compound & symmetry & system & method & remark & result \\
\hline
NbVFe2 & P4/mmm & Ti substituting for V, 1 in 8 & r2SCAN meta-GGA & doubtful & unit-cell parameter a 2.978 angstrom; c 6.200 angstrom; mean dopant-site bond length (CN = 8) 2.570 angstrom; lattice volume change on a per-atom basis 0.520 % \\
monoclinic Pt$_{3}$In & C2/m, monoclinic & substitutional lead on the indium site (PbIn), 1 of 8 replaced & r2SCAN meta-GGA & - & unit-cell parameter a 5.796 angstrom; lattice constant b 5.797 angstrom; c 8.317 angstrom; mean dopant-site bond length (CN = 12) 2.883 angstrom; lattice volume change on a per-atom basis 0.726 % \\
rhombohedral Ti$_{3}$Mo$_{2}$Al$_{2}$C$_{3}$ & R3m, rhombohedral & - & r2SCAN meta-GGA & - & unit-cell parameter a 3.037 angstrom; c 48.07 angstrom \\
cubic Cu$_{3}$AsS$_{4}$ & P-43m, cubic & substitutional germanium on the arsenic site (GeAs), 1 of 4 replaced & r2SCAN meta-GGA & - & unit-cell parameter a 5.249 angstrom; mean dopant-site bond length (CN = 4) 2.266 angstrom; lattice volume change on a per-atom basis -0.431 % \\
tetragonal ZrSiS & P4/nmm, tetragonal & substitutional arsenic on the silicon site (AsSi), 1 of 8 replaced & r2SCAN meta-GGA & - & unit-cell parameter a 3.571 angstrom; c 8.088 angstrom; mean dopant-site bond length (CN = 8) 2.703 angstrom; lattice volume change on a per-atom basis 0.518 % \\
orthorhombic Ca$_{2}$Pd$_{4}$Ge$_{3}$Si & C222, orthorhombic & substitutional lanthanum on the calcium site (LaCa), 1 of 6 replaced & r2SCAN meta-GGA & - & unit-cell parameter a 5.964 angstrom; lattice constant b 6.063 angstrom; c 10.26 angstrom; mean dopant-site bond length (CN = 16) 3.311 angstrom; lattice volume change on a per-atom basis 0.818 % \\
tetragonal Ba$_{2}$IrCuO$_{6}$ & I4/m, tetragonal & - & r2SCAN meta-GGA & not the ground state & unit-cell parameter a 5.555 angstrom; c 8.613 angstrom \\
monoclinic HfTi$_{2}$GeO$_{8}$ & Cm, monoclinic & substitutional bismuth on the titanium site (BiTi) (5-fold site), 1 of 6 replaced & HSE06 hybrid DFT & - & unit-cell parameter a 12.33 angstrom; lattice constant b 3.820 angstrom; c 6.690 angstrom; mean dopant-site bond length (CN = 5) 2.154 angstrom; lattice volume change on a per-atom basis 3.440 % \\
trigonal Ca$_{2}$PdAu$_{3}$In$_{2}$ & P3m1, trigonal & - & r2SCAN meta-GGA & - & unit-cell parameter a 4.696 angstrom; c 9.122 angstrom \\
BeO & P63/m & - & r2SCAN meta-GGA & - & unit-cell parameter a 6.398 angstrom; c 2.748 angstrom \\
rock-salt GaN & Fm-3m & Cr substituting for Ga, 1 in 27 & HSE06 hybrid DFT & - & unit-cell parameter a 4.208 angstrom; mean dopant-site bond length (CN = 6) 2.101 angstrom; lattice volume change on a per-atom basis -0.097 % \\
hexagonal Zr$_{2}$Co$_{12}$P$_{7}$ & P-6, hexagonal & substitutional selenium on the phosphorus site (SeP) (site 1 of 3), 1 of 14 replaced & DFT (PBEsol) & - & unit-cell parameter a 8.866 angstrom; c 3.494 angstrom; mean dopant-site bond length (CN = 3) 2.190 angstrom; lattice volume change on a per-atom basis 1.134 % \\